Calculated properties

r²SCAN+rVV10 predicts that NbW2O8 (P21/m) has a volume of 14.8 Å3/atom.
r²SCAN+rVV10 gives BaSnF4 (P4/nmm) a volume of 16.8 Å3/atom.
r2SCAN meta-GGA predicts that Mn₂FeSn₃ (Cmmm) has a mass per unit volume of 7.47 g/cm^3, an energy relative to competing phases of 18 meV per atom, a cohesive energy of 3.50 eV atom⁻¹ and a DOS(E_F) of 0.38 per eV per atom.
r²SCAN+rVV10 gives CaCdW₂O₈ (I-4) a mass per unit volume of 7.17 g/cm^3, an energy relative to competing phases of 14 meV per atom and a cohesive energy of 6.09 eV atom⁻¹.
r²SCAN+rVV10 predicts that In4SbTe3 (I4/mmm) (remark: 74% if the elements aren't told apart) has a Wulff area fraction of the main facet family of 50 %.
r2SCAN meta-GGA gives the (332) surface of Ta4NiAl (P4/nbm) (no spin) an E_vac − E_F of 4.26 eV.
r2SCAN meta-GGA predicts that CaCuIn₅ (P4/mmm) has a formation energy from the elements of -0.25 eV atom⁻¹.
a hydrogen-like model (on r²SCAN's band mass) predicts that an Al interstitial defect in ordered In₀.₇₅Ga₁.₂₅O₃ (Ia-3d) (remark: a hydrogen-like estimate) has a donor ionization energy of 0.01 eV and a depth of the defect's deepest level from the nearer band edge of 0.14 eV.
r2SCAN meta-GGA gives the (130) face of YTi₄N₆ (Cmcm) a surface formation energy of 1.39 J/m^2.
HSE06 hybrid DFT gives Nd₃BiO₆ (R-3) (remark: 4f levels left out) a calculated electronic band gap of 3.81 eV.
r2SCAN meta-GGA predicts that the (001) face of Lu₂Ni₂Al (Immm) (treated as non-magnetic) has an E_vac − E_F of 2.53 eV.
r2SCAN meta-GGA gives Ta₁₁V₄ (P4₂/mnm) a formation energy from the elements of -0.02 eV atom⁻¹.
an optimally tuned hybrid (PBE-based, with a spin-orbit correction) gives β-sodium metagallate a calculated energy difference ΔE_g between the smallest direct and fundamental band gaps using the optimally tuned (OT) hybrid of 0.00 eV.
r2SCAN meta-GGA gives the (010) surface of CaCuIn2 (Cmcm) a surface formation energy of 0.70 J/m^2.
r2SCAN meta-GGA predicts that the (100) face of MgZnSi₂As₄ (I-4) has a non-dissociative H₂ adsorption energy with the r2SCAN functional of -0.10 eV.
r²SCAN+rVV10 predicts that the (10-11) face of K₄MgF₆ (R-3c) has a surface formation energy of 0.54 J/m^2.
r²SCAN+rVV10 gives Li2CdGeO4 (Pmn21) an electron effective mass for density of states calculations of 0.36 mₑ, a hole density-of-states effective mass of 6.43 mₑ, a minimum interband spacing to the next-higher band over near-edge electron states of 2.73 eV, an effective electron mass m_n* in the direction of lowest mass of 0.33 mₑ, a largest principal value of the conduction-band effective mass tensor of 0.40 mₑ and a splitting between the spin-up and spin-down conduction band minima of 0.00 eV.
r2SCAN meta-GGA gives Sr₂GeS₄ (Ama2) a mass per unit volume of 3.44 g/cm^3, an energy relative to competing phases of -45 meV per atom and a cohesive energy of 4.39 eV atom⁻¹. When Sr2GeS4 (monoclinic, P21/m) is measured, the density is 3.56 g/cm³ (calculated from X-ray cell).
DD-r²SCANH with spin-orbit coupling predicts that MgAs₄ (P4₁2₁2) has a DD-r2SCANH minimum direct gap minus fundamental gap of 0.02 eV.
r²SCAN+rVV10 gives Mg₂In₂Se₅ (P-3m1) a ΔE_vac across an isolated layer of 0.00 eV.
learned potential, on a structure that it relaxed and DFT didn't predicts that the (0001) face of Hf₃Al₃C₅ (P6₃/mmc) has an adsorption energy of CO predicted by a machine-learned interatomic potential on its own optimized structure, with no DFT optimization of -1.71 eV.
r2SCAN meta-GGA predicts that the (110) surface of Sc2CuGa3 (Pmm2) has an E_vac − E_F of 3.83 eV.
the study of a defect (r²SCAN, along one configuration coordinate) predicts that substitutional Na on the Sr site in brownmillerite-type Sr₂In₂O₅ has a defect Huang-Rhys factor S of 18.6 and an acceptor emission bandwidth at RT of 0.535 eV.
r2SCAN meta-GGA predicts that Zr32SiTe31 (Cm) has a mass per unit volume of 7.27 g/cm^3, an energy relative to competing phases of 43 meV per atom, a cohesive energy of 5.01 eV atom⁻¹ and a DOS(E_F) of 0.34 per eV per atom.